We ran DFT (r2SCAN) on the (101) surface plane of Au3Mg2Ti in #123 (6.0 Å slab) and found that its mean distance to the nearest neighbour is 2.737 Å, its distance between the film's outermost nuclei is 5.381 Å and its shortest distance between two atoms is 2.702 Å.
When the (100) surface of PdGeBi in C2/m (4.4 Å film) is calculated with DFT (r2SCAN), the mean distance to the nearest neighbour is 2.573 Å, the distance between the film's outermost nuclei is 2.330 Å and the shortest distance between two atoms is 2.462 Å.